Be₄SiC₃ (101̄4) in R3̄m / r²SCAN / surface energy 1.4 J/m2
HfOSe (221) in P2₁3 / r2SCAN+rVV10 / surface energy 1.0 J/m2
AlTiS3 in P2/c / r2SCAN+rVV10 / calculated band gap 0.0 eV
Rb₅Zr₄F₂₁ (100) in P2₁ / r2SCAN+rVV10 / ionization potential 8.1 eV
AgInS2 in P21/m / r²SCAN / shear modulus 16 GPa / Young's modulus 41 GPa
Hg5Ga2S8 in I-4m2 / r2SCAN+rVV10 / magnetic moment 0.0 μB/atom
Mn3Si in P63/mmc / r²SCAN / largest atomic moment 3.36 μB / magnetisation 0.55 T / size of the spin polarisation at Fermi level 21 % / lead of parallel spins over the best other order -83.1 meV per magnetic atom [expt.: Mn3Si (Heusler type, Fm-3m): ordered moment = 2 μB (for Mn, Mn I site, approximate)]
Ti₂MoFe₆ (101̄0) in P3̄m1 / r²SCAN / work function 3.9 eV
TiFe2 in I4/mmm / r²SCAN / magnetic moment 1.2 μB/atom
Al₂IrO₆ in P3̄1m / r2SCAN+rVV10 (remark: the magnetic order is undecided) / largest atomic moment 1.06 μB / magnetisation 0.00 T
BeAl2TiO6 in Pnma / r2SCAN+U / bulk modulus 231 GPa
Ga₂Sn₂O₃ in Cmm2 / r2SCAN+rVV10 / magnetic moment 0.0 μB/atom
DyFe₂Co₃ in P6₃mc / r²SCAN (remark: 4f moments left out) / largest atomic moment 3.21 μB / magnetisation 1.44 T / size of the spin polarisation at Fermi level 74 % / lead of parallel spins over the best other order 222 meV per magnetic atom
Zn₄O₂NF in I4̄ / AFQMC on cohesion (against r2SCAN) / correction by AFQMC to the cohesive energy -0.03 eV per atom
NaNbTe₂ in R3̄m, start: r²SCAN / G₀W₀@r2SCAN / quasiparticle weight Z at the Fermi level by G0W0 from r2SCAN 0.60 / narrowing of the bands at the Fermi level by G0W0 from r2SCAN 5 % / occupied bandwidth by G0W0 from r2SCAN 5.73 eV
FeNi₂Au in I4/mmm / r²SCAN (remark: the magnetic order is undecided) / largest atomic moment 3.19 μB / magnetisation 1.02 T / size of the spin polarisation at Fermi level 48 % / lead of parallel spins over the best other order 0.0 meV per magnetic atom
CaGa₂BiAs in P2₁/m / r2SCAN+rVV10 / volume 26 Å³/atom
BiIr₂O₇ in C2/c / r2SCAN+rVV10 / density 9.75 g/cm³ / energy above competing phases 37 meV/atom / cohesive energy 4.70 eV/atom / states at Fermi level 0.33 per eV per atom
Ca₄O₃ in P4/mmm / r²SCAN / volume 17 Å³/atom
CaGa₄As₄ in P3̄m1 / r2SCAN+rVV10 / shear modulus 46 GPa / Young's modulus 112 GPa
ZnVTe2 in C2 / r2SCAN+rVV10 / volume 30 Å³/atom
ZrSnSiO6 in C2/m / r²SCAN / volume 11 Å³/atom
MgCoTe₃ in P2₁ / r2SCAN+rVV10 / density 6.44 g/cm³ / energy above competing phases 53 meV/atom / cohesive energy 3.34 eV/atom / states at Fermi level 0.18 per eV per atom
MgSi₂Se₅ in P1 / r2SCAN+rVV10 / formation energy -0.7 eV/atom